In_6 on α-cristobalite SiO₂(101) with 4.9 F/nm², most stable cluster geometry obtained, surface reaction not included; r2SCAN+rVV10 (remark: this method missed its lab check; rests on an intact structure that is metastable against reacting with the surface); energy to split into adsorbed clusters of 3 and 3 atoms: 3.00 eV